DFT results

According to r2SCAN+rVV10, a free-standing rutile (P42/mnm) TiO2(100) slab with 6 cation layers (zero adsorbate coverage) (remark: not checked against measurements; the k-mesh can miss a band edge) has a bulk-referenced electron affinity (average of the two surfaces) of 5.48 eV.
According to BEEF-vdW on rev-vdW-DF2 geometries, an ordered monolayer of the sulfonic acid C12H26O3S (R-SO3H → RSO3* + ½ H2, R = dodecyl) on pristine Co(0001) (surface density 4.76 molecules per nm², 1 in each cell) (remark: not checked against measurements) has a SAM formation energy per molecule vs the unfunctionalized surface and gas-phase precursor (negative if exothermic) of -1.48 eV and a Φ_bare of 5.14 eV.
According to r2SCAN+rVV10, a Si dangling bond bonded to two O atoms and one Si atom near the interface between SiO2 and Si(001) in model 2 (0.9 Å into the amorphous SiO2 from interface 1, total charge 0, reaction: Si• + H2O → Si-OH + H) (remark: one path at one site in one model; the bonds that change differ from those named; not checked against measurements) has a reverse activation energy of 0.53 eV.
At the ωB97M-V//ωB97X-D3(BJ) level, the gas-phase dissociative ionization e⁻ + SiMe2(OSiH3) → SiMe(OSiH3)⁺ + CH3 + 2 e⁻ (remark: not checked against measurements) shows a thermodynamic threshold (T = 0 K) of 10.11 eV.
At the RPBE on rescaled rev-vdW-DF2 geometries level, substitutional S at a top-layer Si site of the Si-terminated IrSi(011) surface (shortest axis b, longest axis c) (remark: the same calculation in rev-vdW-DF2 missed its lab check on pure metals; reference state: a whole plane shifted sideways, so it may depend on the slab's size) shows a ΔE_seg (this site minus the equivalent site at 4.5 Å depth) of -1.63 eV.
According to harmonic transition-state theory on rev-vdW-DF2, CH2C(CH)O(ads) → CH2C(C)O(ads) + H(ads) on the Ru(10-11) surface (remark: this method missed its lab check on barriers) has a log10 of the rate constant of the forward reaction in s⁻¹ at 200 °C of 10.2, a log10 of the rate constant of the forward reaction in s⁻¹ at 300 °C of 10.7, a log10 of the rate constant of the forward reaction in s⁻¹ at 400 °C of 11.2 and a log10 of the site-normalized backward rate constant in s⁻¹ at unit coverages, 300 °C of 5.4.
At the transition-state theory on r2SCAN+rVV10 level, HfCl4 adsorbed on TiN(111), with a full layer of O in the places of the next N, and H on one O in three (0.93 nm² cell, gas at 10 Pa) (remark: not checked against measurements; includes a surface proton's move) shows a log₁₀ of the equilibrium fractional surface coverage of the undissociated molecule at 250 °C, reactions excluded of -1.3.
According to ωB97M-V//PBE0-D3(BJ), the gas-phase reaction SnH3(SH) → SnH2 + H2S (remark: not checked against measurements) has a ΔH‡_298K for a single step of 193.3 kJ mol⁻¹, a one-step Gibbs energy of the transition state relative to the reactants at 298 K and 1 bar of 193 kJ mol⁻¹, a one-step Gibbs energy of the transition state relative to the reactants at 500 K and 1 bar of 192 kJ mol⁻¹ and a one-step Gibbs energy of the transition state relative to the reactants at 700 K and 1 bar of 191 kJ mol⁻¹.
At the ωB97X-D3(BJ) level, gaseous Sn(OH)(dmap) (name: (1-dimethylamino-2-propoxo)(hydroxo)tin) shows a ZPE of 5.093 eV.
According to scalar-relativistic r2SCAN, an isolated neutral N–Re atom pair (lowest state found, impact parameter b = 0, vs. Ecm) (remark: not checked against measurements; lacks spin-orbit coupling, which matters here) has a distance of closest approach at 1 eV of 1.302 Å, a distance of closest approach at 3 eV of 1.267 Å, a distance of closest approach at 10 eV of 1.181 Å, a distance of closest approach at 30 eV of 1.044 Å and a distance of closest approach at 100 eV of 0.850 Å.
At the r2SCAN+rVV10 level, 2-atom Rh nucleus on a Mo(110) substrate (energetically best arrangement flat on the substrate) shows a minimum Rh–Rh distance within the cluster of 2.83 Å, a closest contact with a surface Mo atom of 2.40 Å, a net atomic charge summed over the cluster, Bader method of -1.24 e, a sum of the Hirshfeld spin moments of the cluster atoms of 0.0 μB and a binding energy of the cluster to the surface, relative to the free cluster in the same frozen geometry (positive if bound) of 10.38 eV.
At the rev-vdW-DF2 level, an ordered monolayer of the thiol C8H18S (R-SH → RS* + H*, R = octyl, H* on a surface anion) on bare rutile SnO2(110) (surface density 4.66 molecules per nm², 2 in each cell) (remark: this kind of calculation missed its lab check; sensitive to the slab's thickness; the slab's gap closes, so charge may pass between its sides) shows a monolayer thickness (top atom of the uncoated surface to top atom of the molecules, excluding H) of 10.0 Å.
At the DD-RSH-CAM level, interstitial Mg in β-Si3N4 (P63/m) (remark: a lower state may be missing; this method missed its lab check on levels) shows an emission linewidth at 300 K for hole capture by the +1 charge state of 0.63 eV.
At the HSE06 on r2SCAN geometries level, the coherent twin boundary on (111) in BP (F-43m) (a rotation twin) (remark: not checked against measurements) shows a planar fault energy of 20.8 mJ/m².
According to GGA-PBEsol, diffusion of the interstitial C along the Σ3 (112)[1-10] symmetric tilt grain boundary in CsCl-type RuAl (remark: not checked against measurements) has a segregation energy of the defect from the RuAl lattice interior (negative = trapped at the boundary) of -1.39 eV.
According to GGA-PBEsol, C randomly substituted for Si in cobalt disilicide (CoSi2) (No. 225) (concentration 4% on the silicon sublattice, 2.9 per 100 sites overall) (remark: many defects may have changed form on relaxing) has a typical C–C NN distance of 4.01 Å, a typical nearest-neighbor distance from C to Co of 1.90 Å, a typical nearest-neighbor distance from C to Si of 2.25 Å, a typical Co–Co NN distance of 3.63 Å, a typical nearest-neighbor distance from Co to Si of 2.26 Å and a typical Si–Si NN distance of 2.57 Å.